DFT results

## WMn2Si (110) in #225, 6.1 Å thick
r²SCAN results
remark: doubtful: it includes the strain energy of another functional's geometry
surface energy per unit area: 2.55 J/m2

## V2WCr3 in Cmmm, (100) surface, 8.3 Å film
HSE06 results
remark: doubtful: it includes the strain energy of another functional's geometry
surface energy per unit area: 3.48 J/m2

## Cd2ZnS2Te (010) in #8, 6.2 Å thick
PET-OMat-S (machine-learned potential) results
surface energy per unit area: 0.26 J/m2

## Ca2CdSb2 (001) in #62, 8.7 Å thick
HSE03 results
remark: doubtful: it includes the strain energy of another functional's geometry
surface energy per unit area: 0.59 J/m2

## MgZn2S3 (100) in #36, 17.4 Å thick
MACE-MPA-0 (machine-learned potential) results
surface energy per unit area: 0.35 J/m2

## BaPt (11-20) in #194, 7.5 Å thick
PET-OMat-S (machine-learned potential) results
surface energy per unit area: 0.56 J/m2

## Cs2NiBr5 (100) in #107, 11.3 Å thick
r²SCAN results
surface energy per unit area: 0.13 J/m2

## CoCr2Se4 (110) in #12, 6.8 Å thick
r²SCAN results
surface energy per unit area: 0.74 J/m2

## NbMo (110) in #221, 13.6 Å thick
LDA results
remark: doubtful: it includes the strain energy of another functional's geometry
surface energy per unit area: 2.97 J/m2

## lithium metaplumbate (010) in #15, 4.6 Å thick
MACE-MPA-0 (machine-learned potential) results
surface energy per unit area: 1.48 J/m2

## IrIn3 (010) in #62, 12.5 Å thick
PET-MAD-S 1.6 (machine-learned potential) results
surface energy per unit area: 0.92 J/m2

## V2AuS4 (110) in #44, 6.1 Å thick
PET-OMAD-S (machine-learned potential) results
surface energy per unit area: 1.13 J/m2